Computed values

Crystal & Space group & Method & Remark & Formation enthalpy [eV atom⁻¹] \\
\hline
Ru$_{2}$Fe$_{4}$CoNi$_{5}$ & I4mm & DFT-PBE & doubtful: it includes the strain energy of another functional's geometry & 0.03 \\
Cd$_{4}$TeSe$_{3}$ & P$\bar{4}$3m & DFT-PBE & - & -0.57 \\